Relaxed structures from a DFT study of interstitial Be at the As core of the 90° Shockley partial in BAs (F-43m)

They can include metastable forms and reference structures, such as a clean host or a free molecule. Learned potentials proposed many of the starting structures, and made any amorphous part.

The defect in the dipole's cell (As288B288Be), relaxed in r2SCAN:
577
Lattice="16.5858 -16.6472 0.0114 18.557 16.6472 -0.0169 0 0 13.5337" pbc="T T T"
As 17.339 -14.206 0.031
B 19.248 -13.491 0.027
As 13.268 -11.467 0.017
As 19.155 -11.419 0.019
B 15.226 -10.749 0.018
B 21.071 -10.695 0.012
As 9.269 -8.696 0.015
As 15.195 -8.666 0.015
As 21.042 -8.641 0.01
B 17.156 -7.968 0.014
As 17.177 -5.891 0.015
As 22.992 -5.903 0.004
B 7.259 -5.172 0.01
B 13.258 -5.184 0.01
B 19.14 -5.196 0.012
B 24.935 -5.246 0.013
As 30.676 -3.254 0.019
As 24.981 -3.197 0.023
As 7.196 -3.079 0.004
As 13.339 -3.094 0.011
As 19.222 -3.123 0.015
B 3.23 -2.428 0.028
B 15.351 -2.419 0.013
B 21.188 -2.429 0.012
As 21.347 -0.353 0.018
As 32.388 -0.39 0.008
As 15.564 -0.342 0.027
B 23.31 0.336 0.013
B 30.438 0.283 0.016
B 17.545 0.35 0.013
As 29.957 2.326 0.013
As 17.776 2.424 0.014
As 23.655 2.399 0.02
As 6.493 2.493 0.008
As 12.058 2.554 0.024
B 19.759 3.123 0.015
B 25.714 3.053 0.043
B 31.912 3.103 0.004
B 13.993 3.177 0.01
As 25.798 5.148 0.021
As 14.071 5.228 0.007
As 19.874 5.197 0.01
B 27.803 5.82 0.01
B 16.014 5.901 0.006
B 21.853 5.885 0.013
As 16.053 7.96 0.006
As 21.897 7.968 0.008
B 12.193 8.641 0.006
B 17.994 8.657 0.004
B 23.867 8.659 0.009
As 12.19 10.68 0.015
As 17.985 10.726 0.004
As 23.859 10.754 0.003
B 14.121 11.356 0.004
B 19.922 11.431 0.003
As 19.855 13.506 0.007
B 15.968 14.167 0.002
B 26.917 -2.568 0.053
As 3.014 -0.336 0.076
B 1.025 0.355 0.05
B 6.749 0.397 0.08
As 27.104 -0.552 0.156
B 11.601 0.57 0.299
B 9.949 0.566 0.995
As 9.323 2.544 1.528
B 10.279 -5.132 1.65
As 10.305 -3.011 1.591
As 29.486 -0.526 1.619
B 7.364 5.977 1.643
As 14.402 -14.225 1.711
B 16.331 -13.503 1.713
As 16.232 -11.432 1.709
As 22.041 -11.389 1.694
B 12.242 -10.799 1.707
B 18.169 -10.73 1.707
As 12.228 -8.685 1.699
As 18.135 -8.658 1.705
As 23.933 -8.637 1.677
B 8.282 -7.971 1.708
B 14.204 -7.977 1.707
B 20.077 -7.957 1.702
B 25.877 -7.99 1.692
As 25.879 -5.959 1.697
As 14.226 -5.881 1.708
As 20.095 -5.892 1.702
As 8.29 -5.844 1.696
B 27.813 -5.301 1.728
B 16.208 -5.197 1.708
B 22.044 -5.209 1.696
As 27.81 -3.267 1.747
As 4.254 -3.101 1.721
As 16.29 -3.116 1.713
As 22.112 -3.142 1.699
B 29.719 -2.554 1.694
B 24.064 -2.477 1.706
B 6.21 -2.364 1.731
B 12.385 -2.358 1.685
B 18.276 -2.425 1.708
As 24.197 -0.393 1.689
As 18.447 -0.349 1.716
B 20.424 0.349 1.706
B 33.265 0.341 1.703
B 14.686 0.362 1.73
As 26.701 2.295 1.73
As 14.889 2.439 1.705
As 20.702 2.42 1.711
As 3.646 2.458 1.712
B 28.846 2.952 1.7
B 16.848 3.125 1.706
B 22.724 3.103 1.721
B 5.522 3.201 1.69
B 11.174 3.308 1.685
As 28.811 5.096 1.693
As 16.955 5.197 1.7
As 22.828 5.185 1.71
As 11.2 5.313 1.691
B 13.138 5.936 1.695
B 18.915 5.893 1.701
B 24.831 5.851 1.719
As 13.159 7.972 1.698
As 18.962 7.968 1.698
As 24.864 7.962 1.704
B 15.093 8.649 1.699
B 20.919 8.667 1.698
As 15.084 10.699 1.701
As 20.914 10.748 1.697
B 17.004 11.414 1.695
B 22.868 11.459 1.697
As 16.94 13.481 1.694
B 18.849 14.198 1.696
As 18.645 16.289 1.707
As 12.724 -0.285 1.77
B 26.184 0.253 1.813
B 3.982 0.379 1.775
As 6.045 -0.263 1.872
As 9.846 -0.237 3.029
B 9.407 -2.301 3.292
B 30.323 0.299 3.339
B 8.35 3.283 3.25
As 8.328 5.307 3.314
As 17.333 -14.204 3.407
B 19.244 -13.488 3.408
As 13.277 -11.456 3.397
As 19.15 -11.421 3.4
B 15.232 -10.747 3.399
B 21.071 -10.714 3.393
As 9.273 -8.692 3.396
As 15.2 -8.664 3.397
As 21.037 -8.657 3.391
B 11.244 -7.963 3.386
B 17.158 -7.97 3.396
B 22.969 -7.971 3.376
As 17.179 -5.893 3.396
As 22.974 -5.93 3.386
As 11.255 -5.842 3.37
B 24.916 -5.301 3.384
B 13.249 -5.166 3.4
B 19.14 -5.2 3.394
B 7.311 -5.113 3.398
As 24.933 -3.279 3.387
As 30.651 -3.207 3.4
As 13.307 -3.068 3.41
As 19.221 -3.127 3.395
As 7.305 -2.975 3.394
B 3.211 -2.43 3.403
B 15.334 -2.411 3.41
B 21.184 -2.439 3.391
As 21.339 -0.363 3.389
As 32.327 -0.384 3.367
As 2.987 -0.338 3.42
As 15.536 -0.335 3.45
B 23.299 0.304 3.374
B 1.013 0.358 3.401
B 11.786 0.394 3.446
B 17.534 0.352 3.425
As 17.775 2.425 3.402
As 23.69 2.367 3.416
As 29.971 2.366 3.375
As 12.02 2.483 3.373
As 6.47 2.562 3.397
B 25.794 3.001 3.442
B 13.967 3.141 3.393
B 19.759 3.124 3.399
B 31.925 3.112 3.379
As 25.827 5.123 3.418
As 14.058 5.207 3.387
As 19.876 5.201 3.393
B 27.826 5.827 3.39
B 16.006 5.887 3.39
B 21.858 5.893 3.394
B 10.249 5.975 3.375
As 16.047 7.95 3.388
As 10.251 8.001 3.383
As 21.906 7.98 3.39
B 12.196 8.643 3.39
B 17.988 8.654 3.388
B 23.882 8.681 3.389
As 12.192 10.677 3.398
As 17.98 10.724 3.386
As 23.888 10.789 3.385
B 14.111 11.385 3.391
B 19.915 11.429 3.386
As 19.843 13.503 3.384
B 15.957 14.18 3.379
B 26.84 -2.594 3.453
As 26.571 -0.588 3.659
B 6.931 0.567 3.694
B 8.573 0.56 4.403
As 9.188 2.527 4.929
As 10.293 -3.01 5.042
As 24.252 -0.538 4.959
B 7.37 5.963 5.031
As 14.398 -14.225 5.093
B 16.33 -13.508 5.099
As 16.23 -11.434 5.094
As 22.036 -11.382 5.093
B 12.274 -10.759 5.088
B 18.168 -10.733 5.093
As 12.247 -8.663 5.08
As 18.131 -8.662 5.09
As 23.935 -8.643 5.065
B 8.284 -7.974 5.088
B 14.216 -7.966 5.088
B 20.073 -7.966 5.084
B 25.874 -7.978 5.083
As 14.235 -5.877 5.086
As 20.087 -5.904 5.086
As 25.874 -5.947 5.088
As 8.291 -5.85 5.086
B 27.816 -5.304 5.099
B 16.216 -5.196 5.089
B 22.032 -5.23 5.078
B 10.274 -5.132 5.068
As 27.804 -3.275 5.113
As 22.088 -3.177 5.08
As 4.234 -3.118 5.086
As 16.302 -3.118 5.091
B 24.031 -2.555 5.07
B 29.674 -2.506 5.078
B 6.169 -2.368 5.083
B 12.337 -2.352 5.124
B 18.289 -2.425 5.089
As 29.509 -0.41 5.051
As 18.479 -0.35 5.099
B 20.453 0.349 5.083
B 33.257 0.342 5.066
B 3.861 0.376 5.122
As 26.97 2.34 5.12
As 14.872 2.438 5.095
As 20.709 2.421 5.086
As 3.639 2.465 5.091
B 16.841 3.12 5.089
B 22.726 3.103 5.083
B 28.944 3.076 5.084
B 5.524 3.22 5.093
B 11.125 3.181 5.061
As 11.172 5.242 5.063
As 16.953 5.194 5.083
As 22.831 5.186 5.082
As 28.87 5.163 5.078
B 13.117 5.901 5.077
B 18.914 5.89 5.082
B 24.831 5.86 5.086
As 13.147 7.95 5.078
As 18.961 7.965 5.079
As 24.864 7.966 5.08
B 15.086 8.636 5.076
B 20.917 8.663 5.079
As 15.081 10.691 5.072
As 20.91 10.743 5.075
B 17.002 11.414 5.075
B 22.861 11.448 5.074
As 16.939 13.486 5.07
B 18.855 14.2 5.075
As 18.658 16.292 5.073
As 5.81 -0.284 5.173
As 12.49 -0.261 5.247
B 27.539 0.299 5.204
B 14.566 0.369 5.154
As 8.68 -0.265 6.406
As 30.659 -3.228 6.75
B 9.142 -2.33 6.666
As 21.409 -0.366 6.741
B 23.431 0.312 6.722
B 30.428 0.309 6.731
As 23.718 2.378 6.743
B 8.346 3.262 6.662
As 8.319 5.292 6.718
As 17.337 -14.205 6.793
B 19.247 -13.491 6.794
As 13.282 -11.451 6.785
As 19.153 -11.419 6.786
B 15.235 -10.742 6.788
B 21.071 -10.697 6.78
As 9.276 -8.687 6.783
As 15.2 -8.659 6.783
As 21.04 -8.642 6.778
B 11.25 -7.974 6.77
B 17.159 -7.966 6.783
B 22.977 -7.955 6.761
As 11.27 -5.863 6.753
As 17.179 -5.888 6.783
As 22.986 -5.907 6.771
B 24.932 -5.256 6.782
B 7.26 -5.172 6.776
B 13.262 -5.181 6.778
B 19.144 -5.198 6.78
As 24.961 -3.211 6.785
As 7.197 -3.078 6.771
As 13.341 -3.092 6.78
As 19.227 -3.123 6.782
B 26.905 -2.597 6.817
B 3.231 -2.427 6.791
B 15.355 -2.418 6.782
B 21.198 -2.439 6.774
As 32.376 -0.382 6.76
As 3.013 -0.335 6.832
As 15.569 -0.342 6.798
B 17.554 0.35 6.783
B 1.023 0.357 6.8
B 6.749 0.397 6.846
As 17.778 2.423 6.779
As 29.989 2.367 6.78
As 6.492 2.493 6.775
As 12.057 2.555 6.793
B 25.795 3.021 6.76
B 19.762 3.12 6.775
B 31.935 3.119 6.78
B 13.991 3.178 6.778
As 25.828 5.137 6.762
As 14.07 5.228 6.774
As 19.875 5.196 6.773
B 27.826 5.834 6.764
B 16.013 5.901 6.772
B 21.856 5.884 6.771
B 10.246 5.955 6.753
As 10.249 7.989 6.759
As 16.053 7.958 6.769
As 21.898 7.968 6.77
B 12.194 8.635 6.769
B 17.993 8.658 6.769
B 23.868 8.662 6.769
As 12.19 10.67 6.774
As 17.985 10.727 6.765
As 23.86 10.756 6.767
B 14.114 11.369 6.755
B 19.922 11.433 6.767
As 19.855 13.508 6.767
B 15.96 14.173 6.758
As 27.114 -0.594 6.983
B 11.6 0.57 7.067
B 9.949 0.566 7.763
As 29.502 -0.578 8.307
As 9.322 2.543 8.295
As 23.932 -8.635 8.448
B 10.28 -5.132 8.418
As 10.306 -3.011 8.359
B 33.292 0.337 8.443
B 22.739 3.092 8.45
B 7.364 5.979 8.412
As 16.947 13.474 8.445
As 14.416 -14.232 8.476
B 16.341 -13.503 8.486
As 16.235 -11.431 8.478
As 22.041 -11.388 8.462
B 12.243 -10.803 8.475
B 18.172 -10.728 8.478
As 12.229 -8.685 8.469
As 18.137 -8.656 8.474
B 8.283 -7.971 8.474
B 14.206 -7.978 8.476
B 20.08 -7.954 8.471
B 25.874 -7.986 8.465
As 25.875 -5.951 8.473
As 14.227 -5.881 8.477
As 20.099 -5.888 8.472
As 8.291 -5.844 8.464
B 27.819 -5.328 8.489
B 16.211 -5.197 8.477
B 22.051 -5.203 8.466
As 27.823 -3.311 8.504
As 4.253 -3.101 8.485
As 16.295 -3.115 8.481
As 22.122 -3.135 8.472
B 29.726 -2.596 8.454
B 24.078 -2.469 8.475
B 6.21 -2.364 8.497
B 12.386 -2.357 8.453
B 18.287 -2.425 8.476
As 18.481 -0.351 8.474
As 24.226 -0.394 8.459
As 12.724 -0.285 8.537
B 20.485 0.347 8.46
B 26.165 0.275 8.519
B 3.98 0.38 8.539
B 14.687 0.363 8.497
As 26.679 2.315 8.493
As 14.89 2.44 8.471
As 20.719 2.418 8.458
As 3.646 2.459 8.478
B 28.838 2.953 8.455
B 16.85 3.125 8.471
B 5.522 3.201 8.458
B 11.173 3.308 8.453
As 28.808 5.104 8.463
As 16.956 5.196 8.465
As 22.835 5.18 8.456
As 11.199 5.312 8.459
B 13.138 5.935 8.462
B 18.916 5.892 8.464
B 24.834 5.852 8.46
As 13.159 7.97 8.463
As 18.962 7.967 8.462
As 24.865 7.964 8.457
B 15.094 8.647 8.457
B 20.92 8.666 8.461
As 15.086 10.697 8.452
As 20.914 10.748 8.461
B 17.007 11.409 8.455
B 22.868 11.458 8.461
B 18.854 14.196 8.455
As 18.664 16.289 8.458
As 6.044 -0.264 8.636
As 9.845 -0.238 9.796
B 8.349 3.283 10.018
B 22.979 -7.953 10.146
As 11.254 -5.845 10.138
B 9.406 -2.301 10.059
As 32.448 -0.419 10.136
As 12.021 2.482 10.14
As 8.329 5.307 10.082
B 10.249 5.976 10.143
As 23.887 10.787 10.149
B 14.123 11.361 10.146
As 19.844 13.501 10.149
B 15.986 14.145 10.144
As 17.341 -14.205 10.177
B 19.25 -13.486 10.178
As 13.265 -11.475 10.169
As 19.155 -11.417 10.168
B 15.228 -10.758 10.17
B 21.076 -10.707 10.161
As 9.268 -8.696 10.166
As 15.195 -8.672 10.166
As 21.045 -8.646 10.16
B 11.238 -7.97 10.155
B 17.157 -7.971 10.165
As 17.181 -5.893 10.165
As 22.991 -5.902 10.158
B 13.248 -5.168 10.168
B 19.145 -5.195 10.163
B 24.933 -5.249 10.164
B 7.31 -5.114 10.165
As 24.975 -3.2 10.172
As 30.683 -3.243 10.155
As 13.307 -3.07 10.177
As 19.233 -3.121 10.166
As 7.303 -2.975 10.161
B 26.912 -2.579 10.19
B 3.212 -2.432 10.169
B 15.336 -2.411 10.175
B 21.201 -2.426 10.164
As 26.912 -0.537 10.24
As 21.379 -0.352 10.168
As 2.991 -0.338 10.186
As 15.544 -0.336 10.211
B 30.55 0.209 10.185
B 23.353 0.333 10.169
B 1.019 0.356 10.166
B 11.786 0.395 10.212
B 17.549 0.352 10.183
Be 28.779 0.372 10.158
As 17.781 2.425 10.162
As 23.664 2.398 10.165
As 29.94 2.382 10.171
As 6.47 2.562 10.164
B 13.968 3.142 10.159
B 19.768 3.12 10.155
B 25.715 3.057 10.185
B 31.953 3.085 10.159
As 14.058 5.208 10.154
As 19.879 5.198 10.154
As 25.8 5.15 10.167
B 27.805 5.817 10.157
B 16.007 5.888 10.155
B 21.861 5.887 10.152
As 10.251 8.001 10.151
As 16.047 7.952 10.152
As 21.906 7.977 10.151
B 12.198 8.639 10.158
B 17.99 8.652 10.153
B 23.883 8.677 10.151
As 12.198 10.669 10.167
As 17.981 10.722 10.15
B 19.916 11.427 10.151
B 6.929 0.566 10.462
B 8.572 0.56 11.17
As 9.188 2.526 11.695
As 12.226 -8.691 11.847
As 23.938 -8.639 11.832
B 25.875 -7.972 11.849
B 10.272 -5.134 11.834
As 10.292 -3.011 11.809
B 11.125 3.18 11.827
As 11.173 5.24 11.829
As 16.954 5.195 11.849
B 13.118 5.902 11.845
B 18.917 5.888 11.847
B 7.371 5.966 11.798
As 13.148 7.952 11.848
As 18.961 7.963 11.845
As 24.858 7.969 11.848
B 15.088 8.634 11.844
B 20.919 8.659 11.845
As 15.085 10.686 11.843
As 20.909 10.74 11.842
B 17.006 11.405 11.845
B 22.86 11.445 11.841
As 16.951 13.474 11.849
B 18.861 14.195 11.846
As 14.409 -14.239 11.875
B 16.336 -13.509 11.868
As 16.232 -11.436 11.863
As 22.039 -11.38 11.86
B 12.236 -10.809 11.859
B 18.171 -10.73 11.86
As 18.136 -8.657 11.857
B 8.279 -7.976 11.857
B 14.204 -7.983 11.855
B 20.079 -7.955 11.852
As 8.288 -5.851 11.853
As 14.228 -5.888 11.853
As 20.1 -5.888 11.854
As 25.88 -5.938 11.856
B 27.82 -5.301 11.866
B 16.212 -5.201 11.855
B 22.05 -5.198 11.85
As 27.831 -3.273 11.884
As 4.233 -3.12 11.854
As 16.3 -3.121 11.857
As 22.124 -3.132 11.858
B 29.748 -2.597 11.852
B 24.081 -2.461 11.867
B 6.167 -2.368 11.851
B 12.336 -2.352 11.89
B 18.288 -2.425 11.855
As 29.62 -0.574 11.913
As 24.235 -0.388 11.89
As 5.808 -0.285 11.942
As 18.479 -0.349 11.862
B 33.298 0.33 11.857
B 3.858 0.375 11.893
B 14.569 0.369 11.916
B 20.45 0.353 11.855
As 26.668 2.306 11.889
As 14.875 2.438 11.859
As 20.701 2.425 11.855
As 3.642 2.465 11.86
B 28.82 2.946 11.882
B 16.845 3.12 11.853
B 22.707 3.114 11.856
B 5.525 3.221 11.86
As 28.801 5.096 11.853
As 22.822 5.193 11.851
B 24.819 5.867 11.857
As 18.684 16.289 11.854
As 12.492 -0.261 12.01
B 26.206 0.252 11.973
As 8.679 -0.266 13.173
B 9.14 -2.331 13.433
B 8.347 3.262 13.428
B 11.243 -7.981 13.536
B 22.978 -7.951 13.526
As 11.267 -5.868 13.518
As 8.32 5.291 13.484
B 10.247 5.955 13.517
As 10.251 7.988 13.522
